{"compound": "Ba2PdAu3", "space_group": "Pmm2", "method": "r²SCAN", "remark": "metallic, and in good metals electrons carry most of the heat", "bulk/shear modulus ratio": 2.99, "compressional wave velocity [km/s]": 2.82, "S-wave velocity VS [km/s]": 1.36, "mean acoustic wave velocity [km/s]": 1.52, "characteristic Debye temperature Θ [K]": 150, "amorphous limit of the lattice thermal conductivity [W/m-K]": 0.33}
{"compound": "NbMoIr₆", "space_group": "P6̄m2", "method": "r²SCAN", "remark": "metallic, and in good metals electrons carry most of the heat", "bulk/shear modulus ratio": 1.73, "compressional wave velocity [km/s]": 5.71, "S-wave velocity VS [km/s]": 3.26, "mean acoustic wave velocity [km/s]": 3.62, "characteristic Debye temperature Θ [K]": 441, "amorphous limit of the lattice thermal conductivity [W/m-K]": 1.1}
{"compound": "Sr2MgPd4Al3", "space_group": "P-4m2", "method": "r²SCAN", "remark": "metallic, and in good metals electrons carry most of the heat", "bulk/shear modulus ratio": 3.27, "compressional wave velocity [km/s]": 4.40, "S-wave velocity VS [km/s]": 2.05, "mean acoustic wave velocity [km/s]": 2.31, "characteristic Debye temperature Θ [K]": 251, "amorphous limit of the lattice thermal conductivity [W/m-K]": 0.63}
{"compound": "Ni₃Sb₂Te₂", "space_group": "C2/m", "method": "r²SCAN", "remark": "metallic, and in good metals electrons carry most of the heat", "bulk/shear modulus ratio": 2.07, "compressional wave velocity [km/s]": 4.27, "S-wave velocity VS [km/s]": 2.32, "mean acoustic wave velocity [km/s]": 2.58, "characteristic Debye temperature Θ [K]": 285, "amorphous limit of the lattice thermal conductivity [W/m-K]": 0.68}
{"compound": "Zr₂Ir₃Al", "space_group": "P6₃/mmc", "method": "r²SCAN", "remark": "metallic, and in good metals electrons carry most of the heat", "bulk/shear modulus ratio": 2.67, "compressional wave velocity [km/s]": 5.00, "S-wave velocity VS [km/s]": 2.50, "mean acoustic wave velocity [km/s]": 2.81, "characteristic Debye temperature Θ [K]": 328, "amorphous limit of the lattice thermal conductivity [W/m-K]": 0.86}
{"compound": "C₉H₁₃NO₆S", "space_group": "P2₁", "method": "r2SCAN+rVV10", "bulk/shear modulus ratio": 3.02, "compressional wave velocity [km/s]": 4.46, "S-wave velocity VS [km/s]": 2.14, "mean acoustic wave velocity [km/s]": 2.40, "characteristic Debye temperature Θ [K]": 342, "amorphous limit of the lattice thermal conductivity [W/m-K]": 1.1}
{"compound": "BaVAsO₆", "space_group": "P312", "method": "r²SCAN", "bulk/shear modulus ratio": 2.54, "compressional wave velocity [km/s]": 5.93, "S-wave velocity VS [km/s]": 3.01, "mean acoustic wave velocity [km/s]": 3.38, "characteristic Debye temperature Θ [K]": 420, "amorphous limit of the lattice thermal conductivity [W/m-K]": 1.2}
{"compound": "Pd₈Te", "space_group": "I4/mmm", "method": "r²SCAN", "remark": "metallic, and in good metals electrons carry most of the heat", "bulk/shear modulus ratio": 5.60, "compressional wave velocity [km/s]": 4.26, "S-wave velocity VS [km/s]": 1.62, "mean acoustic wave velocity [km/s]": 1.83, "characteristic Debye temperature Θ [K]": 219, "amorphous limit of the lattice thermal conductivity [W/m-K]": 0.67}